Simulation summary

Compound	Symmetry	Case	Theory	Result
monoclinic HfO2	P21/c	Rh on Hf's site, charge 0, spin 1/2, about C1 symmetry, nucleus: O with 1 Rh at 1.96 Å and 2 Hf at 2.07 to 2.09 Å, 1.96 Å from the atom with the most spin	HSE06	isotropic hyperfine parameter a for ¹⁷O -0.68 MHz; anisotropic part b of the ¹⁷O hyperfine interaction (A∥ = a_iso + 2b) -3.86 MHz; ¹⁷O CQ -6.60 MHz; quadrupolar asymmetry parameter ηQ 0.48; net spin within the atom's Voronoi cell 0.001 electrons; integrated p spin density inside the atomic PAW sphere -0.002 electrons
alpha-Al2O3	R-3c	C on O's site next to interstitial Cu, charge +1, spin 1, about C1 symmetry, nucleus: O with 4 Al at 1.85 to 2.15 Å and 1 Cu at 1.98 Å, 2.88 Å from the atom with the most spin	DD-PBE0 on HSE06 geometries	isotropic hyperfine parameter a for ¹⁷O -19.6 MHz; anisotropic part b of the ¹⁷O hyperfine interaction (A∥ = a_iso + 2b) -6.38 MHz; ¹⁷O CQ 1.37 MHz; net spin within the atom's Voronoi cell 0.064 electrons